Calculations on a substitutional nickel impurity at the zinc site (Ni_Zn) (next to 1 W, 5 Zn and 8 Zr) in WZn3Zr4 [P4/mmm, no. 123] (on 1 of 12 sublattice sites) with HSE06 yield a near-Fermi-level density of states (DOS, window half-width ≈ 0.4 eV) of 0.581 states/eV per atom.
With PBEsol, we obtain for Ni4SnU [F-43m, no. 216] a near-Fermi-level density of states (DOS, window half-width ≈ 0.4 eV) of 1.471 states/eV per atom, a spin polarization P close to the Fermi level of 44.46 % and a max. atomic spin moment m_s of 1.018 μ_B.
With r2SCAN+rVV10+SOC, we obtain for a neutral yttrium-on-indium antisite (Y_In) in C2InSnY4 [P-6m2, no. 187] (32 atoms/cell) a near-Fermi-level density of states (DOS, window half-width ≈ 0.4 eV) of 0.420 states/eV per atom.
With r2SCAN-L, we obtain for PdTiZr [I4mm, no. 107] a near-Fermi-level density of states (DOS, window half-width ≈ 0.4 eV) of 0.800 states/eV per atom.
Calculations on Si substituting for Ga in La3Ga [P63/mmc] (1 in 6) with HSE06 yield a near-Fermi-level density of states (DOS, window half-width ≈ 0.4 eV) of 0.804 states/eV per atom.
Calculations on a neutral boron vacancy (V_B) in B2Ba3Rh7 [C2/m, no. 12] (36 atoms/cell) with HSE06 yield a near-Fermi-level density of states (DOS, window half-width ≈ 0.4 eV) of 0.489 states/eV per atom.
With SOGGA, we obtain for a substitutional gallium impurity at the niobium site (Ga_Nb) in Nb3S4 [P63/m, no. 176] (on 1 of 12 sublattice sites) a near-Fermi-level density of states (DOS, window half-width ≈ 0.4 eV) of 0.377 states/eV per atom.
Calculations on Pt3S2Se3Te [P3m1, no. 156] with LDA (remark: doubtful) yield a near-Fermi-level density of states (DOS, window half-width ≈ 0.4 eV) of 0.285 states/eV per atom.
Calculations on a substitutional germanium impurity at the bismuth site (Ge_Bi) (9-fold site) in Bi3Ca5O [Fmmm, no. 69] (on 1 of 12 sublattice sites) with r²SCAN yield a near-Fermi-level density of states (DOS, window half-width ≈ 0.4 eV) of 0.152 states/eV per atom.
Calculations on a substitutional zirconium impurity at the molybdenum site (Zr_Mo) in A15 GeMo3 (on 1 of 24 sublattice sites) with HSE06 yield a near-Fermi-level density of states (DOS, window half-width ≈ 0.4 eV) of 0.394 states/eV per atom.
With r2SCAN+rVV10, we obtain for Cu substituting for Mn in Na2MnTiS4 [P2/m] (1 in 4) a near-Fermi-level density of states (DOS, window half-width ≈ 0.4 eV) of 0.243 states/eV per atom, a spin polarization P close to the Fermi level of 23.63 %, a total spin magnetic moment of the cell of 3.874 μ_B and a max. atomic spin moment m_s of 4.264 μ_B.
Calculations on a neutral lanthanum vacancy (V_La) in LaN2 [I4/mmm, no. 139] (24 atoms/cell) with HSE06 yield a near-Fermi-level density of states (DOS, window half-width ≈ 0.4 eV) of 0.430 states/eV per atom.
Calculations on As4La2Ni3Ru [C222, no. 21] with HISS yield a near-Fermi-level density of states (DOS, window half-width ≈ 0.4 eV) of 0.352 states/eV per atom.
With WC, we obtain for Sc3SiTe2 [C2/m] a near-Fermi-level density of states (DOS, window half-width ≈ 0.4 eV) of 0.424 states/eV per atom.
With r²SCAN, we obtain for Fe substituting for Ni in Sc3PdNi2 [P4/mmm] (1 in 8) a near-Fermi-level density of states (DOS, window half-width ≈ 0.4 eV) of 0.629 states/eV per atom.
Calculations on Zr substituting for Hf (site 1 of 2) in Hf4C2SbAs [P-6m2] (1 in 16) with BEEF-vdW yield a near-Fermi-level density of states (DOS, window half-width ≈ 0.4 eV) of 0.432 states/eV per atom.
Calculations on Hf4GaAsN2 [P-6m2] with PBEsol yield a near-Fermi-level density of states (DOS, window half-width ≈ 0.4 eV) of 0.302 states/eV per atom.
With r²SCAN, we obtain for Mn substituting for Hf in AlB2-type HfB2 [P6/mmm] (1 in 8) a near-Fermi-level density of states (DOS, window half-width ≈ 0.4 eV) of 0.109 states/eV per atom, a total spin magnetic moment of the cell of 3.418 μ_B and a max. atomic spin moment m_s of 3.621 μ_B.
With OFR2, we obtain for a substitutional indium impurity at the aluminum site (In_Al) in Al6PdSr2Zn [R-3, no. 148] (on 1 of 24 sublattice sites) a near-Fermi-level density of states (DOS, window half-width ≈ 0.4 eV) of 0.287 states/eV per atom.
With mBEEF, we obtain for Ag2Mg13 [P-1, no. 2] a near-Fermi-level density of states (DOS, window half-width ≈ 0.4 eV) of 0.334 states/eV per atom.
With HSE06, we obtain for neutral hydrogen in an interstitial position (H_i) in C2Ge3 [Imm2, no. 44] (30 atoms/cell) a near-Fermi-level density of states (DOS, window half-width ≈ 0.4 eV) of 0.058 states/eV per atom.
Calculations on a neutral Ge vacancy (site 1 of 2) in Si3CGe2 [P3m1] (24-atom cell) with rSCAN yield a near-Fermi-level density of states (DOS, window half-width ≈ 0.4 eV) of 0.221 states/eV per atom.
With r²SCAN, we obtain for a neutral zinc vacancy (V_Zn) (site 1 of 3) in Cu6InZn6 [C2/m, no. 12] (26 atoms/cell) a near-Fermi-level density of states (DOS, window half-width ≈ 0.4 eV) of 0.260 states/eV per atom.
With r²SCAN, we obtain for a substitutional zinc impurity at the gold site (Zn_Au) (14-fold site) in AsAu3Mg4 [R-3m, no. 166] (on 1 of 12 sublattice sites) a near-Fermi-level density of states (DOS, window half-width ≈ 0.4 eV) of 0.255 states/eV per atom.